DFT results

[DFT-r2SCAN] Y3Pd2In4 in P-6: shear modulus of elasticity = 37.3 GPa, tensile modulus = 97.5 GPa, Poisson ratio (ν) = 0.31, crystal density = 7.58 g/cc, modulus of hydrostatic compression = 83.0 GPa, universal anisotropy index A^U = 2.9
[DFT-r2SCAN] Y3Fe7Cu2 in R-3m, no. 166: mean Y Bader volume = 15.1 Å^3, mean Fe Bader volume = 16.1 Å^3, mean Cu Bader volume = 15.6 Å^3
[DFT-r2SCAN] Sc4SnCSb in Cmcm, no. 63: interband ε2 at 3 eV = 12, interband ε2 at 5 eV = 8.5
[DFT-r2SCAN] BaLaAg5Al5 in Pmmm, no. 47: magnitude of CQ(La) = 17.8 MHz, highest La NQR frequency = 3.61 MHz